Computed values

Calculations on CuGaMg3Y3Zn [P-6] with DFT (r2SCAN) yield a bulk modulus of 62 GPa. With r²SCAN+rVV10, we obtain for Ta3NbSe2 [P4mm] a bulk modulus of 86 GPa. With DFT (r2SCAN), we obtain for Y3Au2Ge4 [C2/m] a bulk modulus of 94 GPa. With DFT (r2SCAN), we obtain for CoIr8Rh2 [C2/m] a bulk modulus of 340 GPa.